Calculations on a (10-10) film of Rb2AgRhCl6 (about 12 Å thick (on the ordered crystal's own axes)) with HISS yield a theoretical band-gap energy of 3.69 eV.
Calculations on the (110) surface of K2VBr6 (C2/m) (11.7 Å film) with WC yield a theoretical band-gap energy of 0.00 eV.
Calculations on the (100) facet of Sc3AuO6 (P-1) (12.7 Å film) with N12-SX yield a theoretical band-gap energy of 3.86 eV.
With r2SCAN, we obtain for Sc2Mn3Ge (P63/mmc) a theoretical band-gap energy of 0.00 eV.
Calculations on SrCa2P2 (P-3m1) with B3LYP yield a theoretical band-gap energy of 2.89 eV.
Calculations on a (110) film of CaPtZn3 (about 10 Å thick ({112} on the underlying tetragonal axes), with Ba for the outermost Ca) with HSE06 yield a theoretical band-gap energy of 0.00 eV.
Calculations on the (10-10) facet of Rh7Co2 (P-31m) (7.9 Å film) with r2SCAN (remark: not the ground state) yield a theoretical band-gap energy of 0.00 eV.
With HSE06, we obtain for the (100) surface of NbPd2 (I4/mmm) (5.0 Å film) a theoretical band-gap energy of 0.00 eV.
Calculations on a (001) film of Mg4In5Ga (about 14 Å thick (on the ordered crystal's own axes), with Hg for the outermost In) with HISS yield a theoretical band-gap energy of 0.00 eV.
With HSE12s, we obtain for Hf2RuSi2 (P4/mbm) a theoretical band-gap energy of 0.00 eV.
Calculations on Sc2Mn3Zn2Cd2 (Fmm2) with HISS yield a theoretical band-gap energy of 0.00 eV.
Calculations on the (10-11) facet of RuIr2Co2 (R-3m) (9.1 Å film) with BEEF-vdW yield a theoretical band-gap energy of 0.00 eV.
Calculations on the (100) facet of AuAg2SiSe4 (I-42m) (14.4 Å film) with HSE06 yield a theoretical band-gap energy of 0.00 eV.
With HSE12s, we obtain for the (001) facet of Ba2AuO4 (I4/mmm) (19.3 Å film) a theoretical band-gap energy of 0.00 eV.
With HISS, we obtain for the (010) facet of ordered Mg0.5Hg0.5S (Cm) (9.4 Å film) (remark: doubtful: the cell's symmetry or starting geometry may have kept it from a lower structure) a theoretical band-gap energy of 2.76 eV.
With HSE06, we obtain for AgRa2ReS6 (Fm-3m) a theoretical band-gap energy of 0.00 eV.
Calculations on the (11-20) surface of Mo4C3 (R3m) (6.0 Å film) with HSE12 yield a theoretical band-gap energy of 0.00 eV.
With PBEsol, we obtain for the (001) surface of BaCuGa2 (Cmcm) (7.1 Å film) a theoretical band-gap energy of 0.00 eV.
Experimentally, AgInSe2 (chalcopyrite, I-42d) has a band gap of 1.2 eV (direct). Calculations on AgInSe2 (R3m) with r²SCAN+D3(BJ) yield a theoretical band-gap energy of 0.00 eV.
Calculations on VSn2Se6 (P-31m) with LDA yield a theoretical band-gap energy of 0.00 eV.
With HSE06, we obtain for the (110) facet of Zr3Mn2Au (P4/mmm) (8.9 Å film) a theoretical band-gap energy of 0.00 eV.
Calculations on the (11-20) facet of CsHSe (R3m) (14.0 Å film) with HSE06 yield a theoretical band-gap energy of 3.66 eV.
With HSE06, we obtain for the (010) facet of Rb2CaZn2Se4 (C2/m) (4.1 Å film) a theoretical band-gap energy of 3.13 eV.
Experiment gives bulk KBr (rock salt, Fm-3m) a band gap of 7.4 eV (mostly low-temperature values). With PBEsol, we obtain for the (001) facet of NaCl-type KBr (9.8 Å film) a theoretical band-gap energy of 4.40 eV.
Calculations on the (11-20) facet of SrZn2F6 (P-31m) (8.0 Å film) with r²SCAN+D3(BJ)-ATM yield a theoretical band-gap energy of 5.02 eV.
Calculations on a sheet of Pb3CdSSe3 (Imm2) (1 layer) with HSE06 yield a theoretical band-gap energy of 1.74 eV.
With HSE06, we obtain for IrFe8 (I4/mmm) a theoretical band-gap energy of 0.00 eV.
Calculations on MnPtSe4 (P2/m) with rev-vdW-DF2 yield a theoretical band-gap energy of 0.00 eV.
Calculations on the (11-20) facet of B4PAsSb2 (R3m) (5.2 Å film) with HISS yield a theoretical band-gap energy of 0.00 eV.
Calculations on Mg3Au2In3Ge (Cm) with HSE06 yield a theoretical band-gap energy of 0.00 eV.
With HSE12s, we obtain for AuCoS2 (R-3m) a theoretical band-gap energy of 1.58 eV.
With r2SCAN, we obtain for CeAu4ZnGa (I-4m2) a theoretical band-gap energy of 0.00 eV.